DFT results

Formula & Space group & Method & Remark & Enthalpy of formation [eV/atom] \\
\hline
Zr4AuGe & P4/mcc, no. 124 & DFT (PBEsol) & - & -0.58 \\
Ca4AuAgN2 & Amm2, no. 38 & r2SCAN+D3(BJ)-ATM & - & -0.85 \\
Ti2Zr2Se7Te & Pm, no. 6 & DFT (r2SCAN) & doubtful: it includes the strain energy of another functional's geometry & -1.36 \\
W4AlSe8 & F-43m, no. 216 & r2SCAN+D3(BJ)+SOC & doubtful: it includes the strain energy of another functional's geometry & -0.56 \\